DFT results

fourth transition state in the aqueous cleavage of the Si-Si bond of SiH(OH)2-SiH3 (a cluster model of silicon) by water (helped by NH3), 3 further explicit waters, etchant at 1 mol/L, associative path; at this point: H transfer by ωB97M-V/SMD//B3LYP-D4 → partial charge on the central Si from IAO population analysis 1.65 e, IAO charge on the leaving Si -0.04 e
anatase titanium dioxide (I4$_1$/amd), manganese dopant on a titanium site, charge -2, spin 5/2, about D2d symmetry, nucleus: Mn with 6 O at 2.05 to 2.19 Å, part of the defect and with the most spin by DD-PBE0 on HSE06 geometries (remark: not checked against measurements) → nuclear quadrupole coupling constant of ⁵⁵Mn 15.4 MHz
Ti$_2$AlN (titanium aluminum nitride) (P6$_3$/mmc), $\mathrm{Os_{i}}$ diffusion by PBEsol on r2SCAN geometries (remark: not checked against measurements) → migration energy in the (001) plane 0.56 eV, formation energy of the highest transition state for Os migration, referenced to bulk Os 2.69 eV
gas-phase dissociation Co(C2Me2)(CO)2(NO)⁺ → Co(C2Me2)(CO)(NO) + CO⁺, C2Me2: 2-butyne by ωB97M-V//ωB97X-D3(BJ) (remark: not checked against measurements; spin-contaminated) → ΔE of dissociation at 0 K 8.15 eV
reactant complex of the gas-phase abstraction Ti(N(CH3)2)3Cp + CH3 → Ti(CH3NCH2)(N(CH3)2)2Cp + CH4, doublet by ωB97X-D3(BJ) → entropy change from the isolated reactants at 298 K and 1 bar -119.6 J/(mol K), Hirshfeld charge of the first reactant fragment -0.01 e, net unpaired spin population on the atoms from the first reactant 0.03
pristine Ta(110), ordered monolayer of the thiol C18H38S (R-SH → RS* + ½ H2, R = octadecyl), 5.21 molecules per nm², 2 per cell by BEEF-vdW on rev-vdW-DF2 geometries (remark: this kind of calculation missed its lab check; such changes were mostly too negative) → ΔΦ -2.53 eV
luzonite Ga3AlAs4 (P-43m), K on Al's site, an ordered alloy by HSE06 (remark: a charge may not be stable) → E(-/2-) - E$_{VBM}$ 0.83 eV, E$_{CBM}$ - E(-/2-) 0.85 eV
zinc-blende CdTe (F-43m), Sb on Cd's site, net spin 1 μB at charge +2 and 0 μB at charge +1 by DD-r2SCAN + one-dimensional multiphonon theory with HSE06 coupling (remark: other routes probably dominate; such values missed their lab check badly, and real capture can be far faster) → direct non-radiative multiphonon capture cross-section for holes at 300 K, defect initially in charge state +1 1.9e-19 cm²
clean Ge(001)-(2×1) surface, reaction GeH3SiH3(g) → GeH2SiH3* + H* (dissociative adsorption) at neighbouring atoms of two dimers in one row (bare Ge and bare Ge), 2.56 nm² cell by transition-state theory on RPBE//r2SCAN+rVV10 (remark: r2SCAN+rVV10 missed its lab check on barriers) → log10 of the number of barrier crossings per second per free site from the gas at 1 Torr, 300 °C -5.6, log10 of the number of barrier crossings per second per free site from the gas at 1 Torr, 400 °C -4.6, log10 of the number of barrier crossings per second per free site from the gas at 1 Torr, 500 °C -3.9
β-gallium oxide, germanium dopant on a gallium site adjacent to a zinc dopant on a gallium site, charge +1, spin 1/2, on the Ga site with 4 O at a mean 1.84 Å and the Ga site with 4 O at a mean 1.84 Å, about C1 symmetry, nucleus: Zn with 4 O at 1.87 to 2.01 Å, part of the defect, 2.01 Å from the atom with the most spin by HSE06 (remark: the isotropic part lacks core polarization) → smallest-magnitude principal value of the ⁶⁷Zn hyperfine tensor -10.8 MHz, middle ⁶⁷Zn A-tensor principal value (ordered by magnitude) -11.4 MHz, principal component of A(⁶⁷Zn) with the largest absolute value -15.0 MHz
regular O atom near the interface of SiO2 on Si0.5Ge0.5(001) strained to Si, 0.1 Å into the Si0.5Ge0.5 from interface 2, total charge +1, reaction: H in a bond of the channel → H on the interface's O by r²SCAN (remark: one path at one site in one model; not checked against measurements) → reaction energy ΔE$_r$ (E$_{FS}$ − E$_{IS}$) 0.11 eV
the aqueous reaction HOCl + SiH2(GeH3)2 → HCl + SiH(OH)(GeH3)2, undissociated molecules at 1 mol/L in pure water, no explicit solvent by ωB97M-V/SMD//B3LYP-D4 (remark: checked against only a few measurements) → ΔG at 25 °C -316.8 kJ/mol, Δ$_r$E (electronic) -323.5 kJ/mol
Mg-doped wurtzite ZnS with Mg on 8.33% of cation sites, stress-free, one quasi-random Zn44Mg4S48 cell, uniform polarization reversal through the layered hexagonal structure by r2SCAN+rVV10 → half of the polarisation reversal 2P_s along the c-axis 63.4 μC cm⁻², anion switching displacement relative to the cations (mean) 1.569 angstrom, path-averaged dynamical charge of the anion -1.98 e
β-silicon nitride, gadolinium dopant on a silicon site by r2SCAN with HSE06 band edges (remark: the carriers may be the host's own; a charge may not be stable; an unsure finite-size correction; the host's gap may be too narrow; this method missed its lab check; 4f levels left out) → E(-/3-) - E$_{VBM}$ 5.71 eV, E$_{CBM}$ - E(-/3-) 0.06 eV
slab model of the monoclinic HfO$_2$ (111) surface (P21/c, free-standing, 6 cation layers), bare, doped with 1 Ti for Hf per 49 Å² cell, dopants in the second cation layer by r2SCAN on r2SCAN+rVV10 geometries (remark: the same calculation in r2SCAN+rVV10 missed its lab check) → energy of Ti segregation from the film's central layers (negative if exothermic) -0.133 eV per Ti
Al_3 on clean GaN(10$\bar{1}$0), lowest form found, unreacted with the surface by GGA-PBEsol (remark: the same calculation in r2SCAN+rVV10 missed its lab check; the intact adatom is only metastable) → average adatom–adatom binding energy per atom of the cluster, isolated-adatom reference (positive = attractive) 0.52 eV, detachment energy of one atom to an isolated adatom 0.75 eV
monoclinic hafnium oxide, titanium dopant on a hafnium site adjacent to interstitial nitrogen, charge +2, spin 1/2, about C1 symmetry, nucleus: O with 4 Hf at 2.08 to 2.26 Å, 2.46 Å from the atom with the most spin by HSE06 → ¹⁷O Fermi contact term -10.6 MHz, ¹⁷O anisotropic hfi parameter (A∥ − a)/2 -2.87 MHz, oxygen-17 quadrupole coupling constant (QCC) -1.15 MHz, nuclear quadrupole coupling asymmetry η 0.45, ∫(ρ↑ − ρ↓) dV over the atom's Voronoi cell 0.015 electrons, integrated s spin density inside the atomic PAW sphere 0.001 electrons
Si(110), with one H on each top Si atom, ordered monolayer of the alkyne C10H18 (Si-H* + R-C≡CH → Si-CH=CHR*, R = octyl), 4.79 molecules per nm², 2 per cell by rev-vdW-DF2 (remark: this kind of calculation missed its lab check) → monolayer height, measured from the uncoated surface's highest atom to the molecules' highest atom with H omitted 11.8 angstrom
the reaction Zn(C2H5)2* → Zn(C2H5)* + C2H5* on Ir(111) precovered with 4.8 C2H5 per nm², 1.03 nm² cell by rev-vdW-DF2 (remark: this method missed its lab check on clean surfaces' barriers) → transition-state energy relative to the gas-phase reactant -0.55 eV, TS energy shift, covered minus clean surface, gas-referenced 1.28 eV
borosilicate glass (4 B : 15 Si) with a single Ni interstitial, charge 0, mean over cells by r2SCAN+rVV10 on r2SCAN geometries (remark: not checked against measurements; the glass is a bond-switching model) → barrier for 10 Å migration out of its deepest site 1.17 eV
*Mo(NH$_3$)I$_2$ → *MoI$_2$ + *NH$_3$ on β-Mo$_2$N(001) (Mo/N-terminated) by harmonic transition-state theory on optB88-vdW//rev-vdW-DF2 (remark: the same calculation in rev-vdW-DF2 missed its lab check on barriers; the barrier may be far too high, as the path may not begin at the reactant's lowest pose) → log10 k$_f$(200 °C) in s⁻¹ 6.0, log10 k$_f$(300 °C) in s⁻¹ 7.3, log10 k$_f$(400 °C) in s⁻¹ 8.2
bilayer of GaSe-type GaInS2 (S-In-Ga-S from the bottom) on PtSe2 sliding from AbC AccA to AbC BaaB stacking, sites lettered from the bottom, anions in capitals, strained to a common lattice by r2SCAN+rVV10 (remark: not checked against measurements) → unit-cell parameter 3.698 angstrom, PtSe$_2$ layer strain (biaxial) 0.30 %, biaxial strain of the GaSe-type GaInS2 (S-In-Ga-S from the bottom) layer -0.31 %, magnitude of the electrostatic potential step across a lone GaSe-type GaInS2 layer on this lattice 0.418 V, electrostatic potential step change (top − bottom, in vacuum) -63.9 mV, 2D switchable OOP polarization (half the absolute change in dipole moment per area) 0.283 pC/m
pristine Co(0001), ordered monolayer of the thiol C18H38S (R-SH → RS* + ½ H2, R = octadecyl), 5.44 molecules per nm², 2 per cell by r2SCAN+rVV10 on rev-vdW-DF2 geometries (remark: not checked against measurements) → SAM formation energy per molecule vs the unfunctionalized surface and gas-phase precursor (negative if exothermic) -3.17 eV, work function Φ of the uncoated substrate 5.12 eV
c-boron nitride, carbon dopant on a boron site adjacent to a nitrogen-site vacancy, charge +1, spin 1/2, about C3v symmetry, nucleus: B with 3 N at 1.52 to 1.54 Å, 2.75 Å from the atom with the most spin, mean of 3 alike by HSE06 → boron-11 quadrupole coupling constant (QCC) 1.84 MHz, nuclear quadrupole coupling asymmetry η 0.17, ∫(ρ↑ − ρ↓) dV over the atom's Voronoi cell 0.071 electrons, integrated s spin density inside the atomic PAW sphere 0.007 electrons, N$_p$↑ − N$_p$↓ in the atom's PAW sphere 0.031 electrons